Relaxed structures from a DFT study of these cases:
- an N vacancy with added H near the interface of Al2SiO5 on GaN(0001)
- an N vacancy near the interface of Al2SiO5 on GaN(0001)

They can include metastable forms and reference structures, such as a clean host or a free molecule. Learned potentials proposed many of the starting structures, and made any amorphous part.

A periodic cell (Al30Ga75H5N74O76Si15, charge +4), relaxed in r2SCAN:
275
Lattice="11.4785 0 0 -0.4415 11.47 0 0.5053 -0.5656 23.5528" pbc="T T T"
N 3.574 0.946 0.05
N 0.455 1.686 0.104
N 2.673 3.988 0.098
N 8.044 5.561 0.086
N 10.257 7.854 0.074
N 7.21 8.614 0.081
N 0.968 10.152 0.059
N 9.361 10.882 0.109
Ga 5.369 1.513 0.507
Ga 3.588 7.555 0.546
Ga 8.448 0.721 0.562
Ga 7.548 3.758 0.596
Ga 4.48 4.535 0.596
Ga 1.388 5.328 0.625
Ga 9.845 6.021 0.623
Ga 6.664 6.835 0.648
Ga 5.816 9.834 0.591
Ga 2.789 10.575 0.608
Ga 2.234 2.216 0.71
Ga 10.689 3.029 0.699
Ga 0.56 8.343 0.666
Ga 8.918 9.088 0.747
Ga -0.35 11.393 0.744
N 8.452 0.698 2.531
N 5.383 1.463 2.5
N 2.279 2.21 2.643
N 10.674 2.998 2.635
N 7.576 3.757 2.554
N 4.494 4.514 2.572
N 1.403 5.313 2.589
N 9.801 6.052 2.586
N 6.699 6.823 2.606
N 3.593 7.579 2.553
N 0.537 8.348 2.609
N 5.823 9.895 2.557
N 2.737 10.636 2.582
N 8.924 9.112 2.667
N -0.366 11.393 2.666
Ga 6.693 0.197 3.191
Ga 3.629 0.941 3.206
Ga 8.893 2.482 3.197
Ga 5.812 3.244 3.181
Ga 2.728 4.02 3.195
Ga 11.124 4.789 3.227
Ga 8.024 5.545 3.2
Ga 4.923 6.309 3.183
Ga 1.862 7.079 3.239
Ga 10.252 7.828 3.243
Ga 7.133 8.607 3.219
Ga 4.057 9.354 3.189
Ga 0.983 10.127 3.244
Ga 9.333 10.906 3.249
Ga 0.513 1.714 3.264
N 6.703 0.188 5.174
N 3.618 0.946 5.199
N 0.52 1.708 5.226
N 8.907 2.476 5.165
N 5.819 3.244 5.157
N 2.727 4.011 5.174
N 11.126 4.774 5.181
N 8.026 5.543 5.168
N 4.931 6.315 5.16
N 1.853 7.081 5.202
N 10.243 7.842 5.204
N 7.132 8.611 5.185
N 4.057 9.368 5.175
N 0.97 10.133 5.21
N 9.345 10.903 5.206
Ga 11.554 -0.08 5.829
Ga 8.467 0.704 5.808
Ga 5.39 1.468 5.778
Ga 2.287 2.234 5.79
Ga 10.669 2.995 5.791
Ga 7.589 3.756 5.772
Ga 4.496 4.534 5.761
Ga 1.409 5.292 5.791
Ga 9.798 6.046 5.781
Ga 6.695 6.822 5.782
Ga 3.625 7.588 5.806
Ga 0.531 8.352 5.825
Ga 8.897 9.111 5.801
Ga 5.811 9.873 5.813
Ga 2.735 10.622 5.809
N 7.598 3.748 7.747
N 4.499 4.54 7.735
N 9.815 6.033 7.735
N 11.547 -0.089 7.819
N 8.476 0.699 7.785
N 5.384 1.468 7.78
N 2.283 2.227 7.816
N 10.682 2.987 7.765
N 1.416 5.292 7.756
N 6.699 6.826 7.761
N 3.629 7.601 7.783
N 0.538 8.366 7.8
N 8.892 9.108 7.774
N 5.802 9.872 7.812
N 2.722 10.629 7.831
Ga 3.62 0.946 8.265
Ga 5.822 3.281 8.327
Ga 8.04 5.552 8.32
Ga 10.23 7.824 8.335
Ga 6.718 0.184 8.365
Ga 0.49 1.699 8.379
Ga 8.926 2.485 8.38
Ga 2.747 4.044 8.351
Ga 11.137 4.769 8.365
Ga 4.939 6.316 8.389
Ga 1.868 7.073 8.376
Ga 7.142 8.594 8.414
Ga 9.33 10.871 8.422
Ga 4.044 9.356 8.46
Ga 0.953 10.136 8.457
N 5.81 3.282 10.298
N 2.763 4.032 10.343
N 11.172 4.745 10.348
N 8.057 5.56 10.264
N 1.883 7.071 10.323
N 10.236 7.801 10.262
N 6.705 0.196 10.351
O 3.632 0.959 10.374
N 0.497 1.674 10.386
N 8.949 2.487 10.377
N 4.934 6.309 10.369
N 7.128 8.599 10.434
N 9.29 10.857 10.419
N 4.023 9.388 10.505
N 0.942 10.165 10.528
Ga 2.229 2.29 10.81
Ga 5.464 1.51 10.865
Ga 7.609 3.809 10.852
Ga 9.823 6.035 10.875
Ga 6.713 6.776 10.947
Ga 0.502 8.286 10.893
Ga 8.468 0.72 10.986
Ga 10.698 3.002 11.008
Ga 4.517 4.552 10.971
Ga 1.434 5.32 10.953
Ga 8.94 9.022 11.049
Ga 5.826 9.888 10.955
Ga 11.446 -0.084 11.06
Ga 3.606 7.536 11.098
Ga 2.694 10.607 11.17
O 0.384 7.785 12.643
H 9.232 8.787 12.556
O 2.306 2.101 12.678
O 7.554 3.8 12.703
O 9.791 5.573 12.711
O 6.815 6.371 12.735
O 5.465 1.718 12.754
O 11.047 0.357 12.937
O 8.305 1.008 12.892
O 4.255 4.132 12.893
O 1.321 5.296 12.876
O 3.545 7.179 12.891
O 5.67 10.33 12.891
O 11.192 3.072 12.988
O 2.96 11.106 12.979
H 4.74 10.627 13.064
Al 3.924 2.344 13.347
Al 7.126 2.248 13.406
Al 0.711 1.653 13.455
Al 11.202 4.798 13.469
Al 8.193 5.376 13.539
Al 2.319 6.44 13.823
Al 9.494 0.204 13.983
O 0.902 9.886 14.003
Si 0.393 8.384 14.103
O 8.1 10.03 14.07
Al 6.336 6.951 14.363
Si 6.444 10.005 14.369
Si 2.102 10.883 14.372
Si 4.398 4.563 14.48
O 8.079 6.971 14.693
O 1.666 0.836 14.787
O 5.921 8.559 14.762
O 8.708 4.448 14.937
O 5.647 5.421 14.907
O 4.031 2.99 15.016
O 1.381 7.405 14.988
O 10.561 8.092 14.99
Al 8.847 8.499 14.996
O 6.99 2.44 15.061
O 3.103 5.372 15.096
O 11.201 5.215 15.213
O 6.499 -0.324 15.384
O 9.877 0.899 15.511
O 3.095 10.477 15.539
Si 9.79 4.756 16.018
Al 11.532 6.787 16.329
O 8.771 9.397 16.431
Al 1.2 0.897 16.64
Si 6.624 2.56 16.571
O 1.616 2.803 16.649
O 0.432 10.628 16.664
Al 3.537 2.388 16.816
O 10.164 3.361 16.803
O 5.267 1.682 16.889
Al 3.065 5.392 16.93
O 9.757 6.132 16.944
Al 6.309 0.005 17.064
Al 9.538 1.394 17.162
O 6.637 3.976 17.263
O 1.467 5.984 17.274
Al 3.036 10.659 17.287
O 2.823 0.833 17.386
O 7.611 1.42 17.43
O 3.906 3.969 17.628
O 3.857 6.827 17.624
O 0.216 8.033 17.626
Al 0.26 3.196 17.678
O 6.721 6.862 17.792
O 11.355 1.392 17.928
Si 0.526 9.602 17.889
Si 8.382 9.69 17.931
O 6.791 10.103 17.956
O 2.19 9.305 18.084
O 4.547 10.864 18.102
O 9.465 -0.241 18.308
Al 8.457 6.68 18.262
Al 2.041 7.434 18.325
Si 5.288 6.978 18.534
Al 5.516 4.11 18.612
O 8.72 8.369 18.783
O 9.168 2.503 19.086
O 11.36 4.096 19.094
O 8.833 5.228 19.222
O 11.372 10.251 19.189
Al 10.859 0.19 19.314
O 4.985 8.356 19.32
Al 5.556 10.028 19.293
Al 7.554 1.778 19.469
O 5.255 5.617 19.483
O 6.163 2.816 19.597
Si 9.787 4.006 19.557
O 2.031 6.989 19.95
O 7.12 0.147 20.065
O 10.674 0.937 20.953
O 5.338 10.054 21.117
O 10.13 3.722 21.18
O 1.715 -0.351 21.331
O 7.756 2.165 21.288
O 1.418 2.584 21.32
O 2.305 4.753 21.275
O 9.347 7.252 21.325
O 8.009 9.808 21.328
O 4.607 2.671 21.411
Si 2.349 6.395 21.427
O 6.316 7.505 21.365
O 2.874 9.043 21.361
Si 6.231 2.998 21.543
O 6.637 4.544 21.453
O 0.287 6.05 21.455
O 3.991 6.713 21.479
Al 4.558 8.465 21.542
O 0.179 8.67 21.465
Si 6.759 10.789 21.536
Al 0.456 4.24 21.566
Al 5.595 5.914 21.564
Al 9.475 2.131 21.704
Al 7.901 8.103 21.747
Al 0.84 1.021 21.811
Al 3.041 3.246 21.802
Si 1.476 9.607 21.833
Si 10.84 7.323 21.867
H 4.023 0.378 22.581
H 8.5 5.014 22.617
H 9.872 10.242 22.642
N 7.185 -0.321 23.28
N 6.311 2.713 23.412
N 2.28 6.543 23.362
N 9.451 1.941 23.535
N 11.655 4.182 23.504
N 5.436 5.737 23.548
N 4.599 8.758 23.508

A periodic cell (Al30Ga75H5N74O76Si15, charge +2), relaxed in r2SCAN:
275
Lattice="11.4785 0 0 -0.4415 11.47 0 0.5053 -0.5656 23.5528" pbc="T T T"
N 3.584 0.92 0.037
N 0.987 10.131 0.039
N 0.462 1.657 0.058
N 2.694 3.956 0.084
N 8.067 5.548 0.085
N 10.27 7.841 0.056
N 7.23 8.607 0.067
N 9.373 10.866 0.091
Ga 8.45 0.709 0.531
Ga 5.381 1.495 0.497
Ga 7.562 3.736 0.575
Ga 4.507 4.51 0.577
Ga 1.408 5.285 0.624
Ga 9.871 6 0.61
Ga 6.691 6.823 0.642
Ga 3.636 7.53 0.553
Ga 5.841 9.835 0.582
Ga 2.806 10.553 0.603
Ga 2.239 2.188 0.693
Ga 10.691 2.998 0.668
Ga 0.573 8.325 0.652
Ga 8.936 9.074 0.739
Ga -0.337 11.374 0.723
N 8.463 0.683 2.507
N 5.393 1.445 2.486
N 7.591 3.739 2.538
N 3.615 7.558 2.549
N 5.842 9.882 2.548
N 2.289 2.189 2.624
N 10.685 2.976 2.612
N 4.509 4.495 2.555
N 1.423 5.291 2.582
N 9.821 6.035 2.575
N 6.719 6.81 2.6
N 0.556 8.328 2.591
N 2.752 10.615 2.57
N -0.353 11.375 2.645
N 8.942 9.097 2.657
Ga 6.706 0.188 3.189
Ga 3.643 0.924 3.203
Ga 8.903 2.465 3.192
Ga 5.827 3.226 3.176
Ga 2.75 3.997 3.195
Ga 11.139 4.767 3.219
Ga 8.043 5.525 3.195
Ga 4.944 6.282 3.183
Ga 1.879 7.058 3.232
Ga 10.269 7.811 3.238
Ga 7.15 8.594 3.222
Ga 4.077 9.338 3.189
Ga 0.996 10.11 3.238
Ga 9.344 10.895 3.241
Ga 0.525 1.696 3.256
N 5.83 3.227 5.143
N 6.712 0.187 5.159
N 3.631 0.932 5.179
N 0.533 1.694 5.21
N 8.915 2.462 5.158
N 2.747 3.991 5.167
N 11.142 4.762 5.171
N 8.044 5.525 5.16
N 4.948 6.285 5.152
N 1.869 7.062 5.187
N 10.262 7.829 5.193
N 7.148 8.599 5.184
N 4.075 9.352 5.165
N 0.981 10.121 5.197
N 9.353 10.895 5.194
Ga 11.562 -0.09 5.832
Ga 8.469 0.691 5.822
Ga 5.394 1.46 5.8
Ga 2.303 2.214 5.802
Ga 10.681 2.981 5.787
Ga 7.588 3.74 5.785
Ga 4.516 4.505 5.791
Ga 1.431 5.272 5.793
Ga 9.813 6.035 5.785
Ga 6.708 6.802 5.782
Ga 3.646 7.564 5.797
Ga 0.552 8.337 5.823
Ga 8.919 9.101 5.804
Ga 5.83 9.878 5.816
Ga 2.75 10.613 5.81
N 10.694 2.983 7.745
N 7.587 3.738 7.748
N 9.828 6.037 7.739
N 6.708 6.805 7.747
N 11.548 -0.096 7.813
N 8.468 0.692 7.79
N 5.37 1.469 7.774
N 2.293 2.208 7.798
N 4.519 4.503 7.76
N 1.441 5.275 7.753
N 3.653 7.566 7.756
N 0.566 8.354 7.789
N 8.924 9.1 7.77
N 5.828 9.895 7.794
N 2.739 10.611 7.803
Ga 3.624 0.927 8.336
Ga 8.05 5.533 8.332
Ga 6.692 0.227 8.438
Ga 0.505 1.698 8.386
Ga 8.931 2.487 8.37
Ga 5.829 3.238 8.439
Ga 2.762 4.01 8.383
Ga 11.155 4.763 8.355
Ga 4.952 6.28 8.409
Ga 1.896 7.059 8.379
Ga 10.267 7.827 8.356
Ga 7.153 8.587 8.376
Ga 4.075 9.328 8.418
Ga 0.971 10.134 8.448
Ga 9.326 10.872 8.444
O 3.503 0.868 10.326
N 8.96 2.511 10.322
N 11.189 4.762 10.326
N 8.084 5.553 10.272
N 1.918 7.059 10.322
N 10.306 7.825 10.3
N 7.14 8.583 10.34
N 6.65 0.286 10.404
N 0.486 1.689 10.366
N 5.838 3.246 10.404
N 2.77 3.991 10.365
N 4.948 6.266 10.382
N 4.082 9.326 10.398
N 9.28 10.866 10.447
N 0.959 10.168 10.5
Ga 9.849 6.05 10.849
Ga 2.235 2.24 10.887
Ga 7.62 3.784 10.909
Ga 1.464 5.303 10.942
Ga 6.725 6.779 10.914
Ga 0.576 8.3 10.927
Ga 5.876 9.916 10.878
Ga 11.464 -0.063 11.049
Ga 8.426 0.781 10.986
Ga 10.69 3.019 10.966
Ga 8.917 9.014 11.023
Ga 4.529 4.504 11.053
Ga 3.653 7.519 11.117
Ga 2.762 10.533 11.051
Ga 5.4 1.551 11.401
H 8.984 8.556 12.494
O 2.177 2.106 12.738
O 7.874 3.885 12.731
O 9.909 5.784 12.732
O 6.882 6.422 12.714
O 0.965 8.165 12.731
O 5.754 10.228 12.723
O 8.479 1.211 12.835
H 4.516 10.28 12.847
O 11.119 0.342 12.929
O 11.055 3.166 12.926
O 4.226 4.136 12.932
O 1.287 5.433 12.86
O 3.612 7.152 12.918
O 3.384 10.341 12.912
Al 0.594 1.775 13.524
Al 3.858 2.245 13.511
Al 11.228 4.864 13.461
Al 8.3 5.512 13.469
Al 9.535 0.206 13.839
Al 2.212 6.661 13.805
O 8.123 10.154 13.899
Al 8.244 2.632 13.981
Si 0.547 8.815 14.145
Si 6.474 10.083 14.177
Al 6.395 6.991 14.343
O 10.49 8.951 14.428
O 1.343 10.208 14.357
Si 2.859 10.781 14.431
O 3.493 0.871 14.539
Si 4.305 4.723 14.479
O 8.206 6.976 14.661
O 6.105 8.623 14.717
O 8.844 4.314 14.832
Al 8.835 8.64 14.784
O 6.832 2.483 14.936
O 5.581 5.565 14.885
O 4.026 3.215 15.121
O 2.986 5.526 15.106
O 1.158 7.554 15.062
O 6.461 -0.271 15.192
O 9.377 1.321 15.206
O 0.685 1.61 15.198
O 11.216 5.264 15.241
O 3.537 10.271 15.86
Si 9.823 4.754 16.023
O 8.607 9.444 16.27
Al 0.121 6.777 16.425
Si 6.584 2.473 16.496
Al 1.09 0.823 16.615
Al 5.626 -0.319 16.707
O 5.247 1.544 16.831
Al 3.591 2.449 16.779
O 10.165 3.39 16.849
O 0.778 10.569 16.849
O 1.8 3.508 16.943
O 9.678 6.111 16.906
Al 9.453 1.526 16.985
Al 2.807 5.089 16.978
O 6.587 3.918 17.171
O 2.705 0.982 17.299
O 7.701 1.619 17.414
O 1.461 6.195 17.423
O 11.132 8.174 17.351
Al 2.658 10.63 17.431
Al 0.286 3.249 17.733
O 3.881 6.632 17.695
O 6.713 6.796 17.703
Si 8.146 9.768 17.739
O 6.526 10.169 17.739
O 11.322 1.41 17.848
O 4.015 3.926 17.751
Si 0.364 9.436 17.962
O 9.362 -0.194 18.114
Al 8.43 6.737 18.215
O 1.994 9.063 18.221
O 4.211 10.824 18.236
Si 5.329 6.918 18.511
Al 2.408 7.336 18.484
Al 5.584 4.109 18.585
O 8.49 8.486 18.666
Al 10.703 0.197 19.227
O 9.171 2.535 19.226
O 11.331 4.104 19.17
O 8.84 5.302 19.232
O 4.982 8.327 19.245
Al 5.457 10.075 19.23
O 11.183 10.229 19.165
Al 7.542 1.736 19.337
O 5.402 5.609 19.536
O 6.209 2.828 19.608
Si 9.749 4.053 19.621
O 7.103 0.084 19.95
O 2.045 6.947 20.075
O 10.653 0.913 20.894
O 5.348 10.036 21.084
O 10.082 3.743 21.244
O 1.715 -0.391 21.281
O 7.705 2.011 21.285
O 1.414 2.555 21.29
O 2.316 4.722 21.314
O 9.362 7.325 21.277
O 8.039 9.852 21.325
O 4.621 2.637 21.395
O 11.679 5.985 21.446
O 6.347 7.515 21.35
O 0.231 8.624 21.439
O 2.927 9.044 21.36
Si 6.254 2.948 21.498
O 6.71 4.49 21.484
Al 5.68 5.885 21.514
Si 2.445 6.345 21.509
O 4.063 6.684 21.494
Si 6.76 10.805 21.478
Al 9.438 2.108 21.632
Al 0.44 4.218 21.551
Al 4.606 8.451 21.56
Al 7.919 8.146 21.733
Al 0.825 0.981 21.752
Al 3.049 3.199 21.788
Si 10.848 7.301 21.844
Si 1.509 9.579 21.813
H 4.038 0.349 22.568
H 8.521 4.99 22.617
H 9.878 10.223 22.624
N 7.181 -0.34 23.253
N 6.323 2.687 23.402
N 2.31 6.516 23.367
N 9.458 1.92 23.486
N 11.679 4.155 23.503
N 5.473 5.715 23.532
N 4.623 8.738 23.511

A periodic cell (Al30Ga75H5N74O76Si15, charge +2), relaxed in r2SCAN:
275
Lattice="11.4785 0 0 -0.4415 11.47 0 0.5053 -0.5656 23.5528" pbc="T T T"
N 3.575 0.926 0.031
N 0.983 10.14 0.033
N 0.452 1.664 0.054
N 2.681 3.964 0.077
N 8.053 5.556 0.087
N 10.266 7.85 0.064
N 7.222 8.603 0.065
N 9.365 10.87 0.088
Ga 8.448 0.722 0.518
Ga 5.373 1.495 0.493
Ga 3.621 7.535 0.541
Ga 10.672 3.009 0.645
Ga 7.555 3.737 0.555
Ga 4.49 4.519 0.574
Ga 1.398 5.298 0.617
Ga 9.859 6.006 0.607
Ga 6.676 6.826 0.641
Ga 5.834 9.836 0.573
Ga 2.8 10.56 0.596
Ga 2.228 2.195 0.684
Ga 0.571 8.334 0.652
Ga 8.923 9.081 0.738
Ga -0.348 11.379 0.714
N 8.447 0.691 2.497
N 5.376 1.449 2.481
N 7.575 3.745 2.522
N 4.489 4.506 2.548
N 3.595 7.565 2.541
N 5.823 9.886 2.538
N 2.268 2.198 2.615
N 10.662 2.985 2.594
N 1.403 5.303 2.576
N 9.802 6.045 2.571
N 6.697 6.816 2.599
N 0.538 8.338 2.592
N 2.734 10.622 2.564
N -0.372 11.38 2.636
N 8.921 9.104 2.656
Ga 6.691 0.189 3.175
Ga 3.623 0.932 3.19
Ga 0.498 1.704 3.235
Ga 8.883 2.472 3.179
Ga 5.81 3.236 3.154
Ga 2.729 4.009 3.178
Ga 11.118 4.773 3.206
Ga 8.022 5.53 3.183
Ga 4.921 6.291 3.179
Ga 1.861 7.068 3.229
Ga 10.249 7.82 3.233
Ga 7.128 8.6 3.217
Ga 4.059 9.343 3.176
Ga 0.977 10.12 3.232
Ga 9.324 10.903 3.232
N 6.687 0.184 5.145
N 8.884 2.467 5.145
N 5.806 3.241 5.117
N 2.719 4.009 5.145
N 8.017 5.532 5.149
N 3.601 0.943 5.169
N 0.494 1.701 5.187
N 11.113 4.768 5.16
N 4.917 6.295 5.15
N 1.841 7.076 5.189
N 10.232 7.839 5.191
N 7.115 8.609 5.18
N 4.046 9.355 5.151
N 0.953 10.131 5.192
N 9.327 10.902 5.186
Ga 11.533 -0.08 5.823
Ga 8.44 0.694 5.812
Ga 5.379 1.473 5.759
Ga 2.26 2.236 5.758
Ga 10.646 2.987 5.774
Ga 7.561 3.746 5.771
Ga 4.489 4.509 5.771
Ga 1.4 5.281 5.777
Ga 9.784 6.041 5.771
Ga 6.682 6.809 5.77
Ga 3.618 7.577 5.8
Ga 0.52 8.35 5.818
Ga 8.883 9.112 5.797
Ga 5.789 9.881 5.819
Ga 2.727 10.615 5.79
N 5.353 1.488 7.725
N 2.236 2.244 7.742
N 10.649 2.988 7.734
N 7.554 3.74 7.734
N 4.486 4.498 7.742
N 1.399 5.283 7.739
N 9.793 6.043 7.726
N 6.678 6.81 7.731
N 11.517 -0.085 7.809
N 8.43 0.69 7.777
N 3.619 7.578 7.766
N 0.525 8.373 7.794
N 8.872 9.113 7.763
N 5.76 9.894 7.799
N 2.718 10.632 7.784
Ga 3.593 0.979 8.187
Ga 11.114 4.764 8.34
Ga 8.014 5.533 8.315
Ga 10.209 7.837 8.329
Ga 6.645 0.225 8.42
Ga 0.467 1.713 8.37
Ga 8.888 2.482 8.365
Ga 5.803 3.238 8.431
Ga 2.726 4.026 8.361
Ga 4.928 6.274 8.377
Ga 1.855 7.064 8.353
Ga 7.095 8.599 8.378
Ga 0.961 10.163 8.432
Ga 9.291 10.88 8.443
Ga 4.012 9.343 8.479
O 3.376 1.016 10.168
H 2.855 0.191 10.269
N 8.908 2.489 10.317
N 11.142 4.753 10.315
N 8.046 5.535 10.252
N 4.95 6.196 10.343
N 1.854 7.065 10.304
N 10.212 7.826 10.285
N 7.055 8.589 10.325
N 6.584 0.276 10.355
N 0.439 1.706 10.36
N 5.809 3.204 10.402
N 2.733 4.035 10.357
N 9.251 10.867 10.449
N 3.991 9.243 10.482
N 0.974 10.214 10.468
Ga 9.798 6.037 10.833
Ga 0.468 8.306 10.813
Ga 2.139 2.339 10.905
Ga 7.585 3.771 10.909
Ga 1.403 5.32 10.922
Ga 6.705 6.778 10.892
Ga 11.442 -0.057 11.048
Ga 8.359 0.746 10.996
Ga 10.626 3.011 10.967
Ga 4.518 4.46 11.049
Ga 8.816 9.033 11.024
Ga 5.764 9.916 10.968
Ga 3.655 7.387 11.061
Ga 5.417 1.487 11.426
Ga 2.551 9.848 11.615
H 8.889 8.567 12.487
O 1.148 8.596 12.561
O 6.147 10.456 12.635
O 2.193 2.101 12.74
O 7.886 3.88 12.73
O 9.899 5.792 12.712
O 6.882 6.407 12.685
O 8.55 1.225 12.826
O 1.246 5.476 12.845
O 11.18 0.328 12.943
O 11.066 3.167 12.929
O 4.255 4.096 12.937
O 3.607 7.055 12.867
O 3.472 10.266 13.092
Al 0.618 1.78 13.55
Al 3.882 2.175 13.508
Al 11.199 4.872 13.466
Al 8.295 5.511 13.465
Al 9.588 0.211 13.835
Al 2.334 6.482 13.853
Al 8.319 2.637 13.974
O 8.26 10.158 14.023
Si 0.656 8.835 14.104
Si 6.553 10.129 14.125
Al 6.415 7.022 14.3
O 10.582 8.762 14.323
Si 4.411 4.654 14.489
Si 2.938 10.755 14.523
O 3.484 0.867 14.608
O 8.212 6.975 14.637
O 6.094 8.659 14.585
O 1.396 10.184 14.566
O 8.914 4.322 14.816
Al 8.92 8.61 14.782
O 5.645 5.565 14.863
O 1.252 7.491 14.897
O 6.932 2.484 14.959
O 4.155 3.151 15.12
O 3.062 5.415 15.126
O 6.56 -0.284 15.222
O 9.456 1.348 15.186
O 0.725 1.647 15.224
O 11.232 5.293 15.243
Si 9.843 4.779 16.047
O 3.628 10.305 15.965
Al 0.189 6.81 16.338
O 8.707 9.294 16.324
Si 6.707 2.465 16.519
Al 5.702 -0.375 16.716
Al 1.196 0.964 16.678
Al 3.799 2.393 16.766
O 5.393 1.509 16.857
O 10.162 3.428 16.91
O 9.687 6.138 16.917
Al 9.547 1.492 16.954
O 1.733 3.561 17.02
Al 2.809 5.045 17.01
O 0.862 10.712 16.97
O 6.643 3.916 17.182
O 11.239 8.258 17.189
O 2.815 1.061 17.364
O 1.504 6.245 17.367
O 7.83 1.653 17.457
Al 2.728 10.695 17.514
O 4.06 3.898 17.72
O 3.911 6.611 17.687
O 6.73 6.81 17.696
Si 8.209 9.725 17.749
O 6.589 10.128 17.741
Al 0.253 3.306 17.834
O 11.338 1.45 17.893
Si 0.425 9.471 17.94
O 9.433 -0.226 18.072
Al 8.44 6.751 18.215
O 2.048 9.087 18.221
O 4.292 10.86 18.294
Si 5.348 6.914 18.507
Al 2.452 7.358 18.457
Al 5.619 4.104 18.584
O 8.523 8.475 18.732
Al 10.739 0.153 19.234
O 4.993 8.323 19.238
Al 5.523 10.059 19.242
O 11.179 10.158 19.174
O 11.313 4.153 19.281
O 8.816 5.331 19.255
Al 7.554 1.731 19.367
O 9.163 2.57 19.406
O 5.417 5.603 19.529
O 6.204 2.805 19.602
Si 9.719 4.109 19.708
O 7.175 0.054 19.945
O 2.056 6.951 20.035
O 10.655 0.903 20.885
O 5.379 10.029 21.087
O 1.713 -0.377 21.27
O 7.654 1.973 21.325
O 1.399 2.562 21.287
O 10.053 3.816 21.327
O 2.318 4.723 21.294
O 9.374 7.293 21.294
O 6.347 7.503 21.347
O 2.926 9.059 21.348
O 4.602 2.616 21.393
O 0.225 8.644 21.444
O 8.062 9.835 21.353
Si 6.23 2.931 21.515
Al 0.438 4.234 21.538
O 6.684 4.475 21.482
Al 5.662 5.88 21.512
O 0.273 6.028 21.47
Si 2.409 6.351 21.488
O 4.044 6.688 21.484
Si 6.788 10.799 21.49
Al 9.416 2.13 21.572
Al 4.601 8.452 21.553
Al 7.924 8.125 21.731
Al 0.813 0.988 21.751
Al 3.037 3.201 21.782
Si 1.509 9.593 21.807
Si 10.86 7.317 21.858
H 4.031 0.357 22.562
H 8.516 5.003 22.62
H 9.864 10.223 22.622
N 7.18 -0.341 23.258
N 9.449 1.927 23.449
N 6.302 2.692 23.412
N 2.304 6.525 23.363
N 11.674 4.17 23.499
N 5.46 5.719 23.527
N 4.615 8.742 23.504
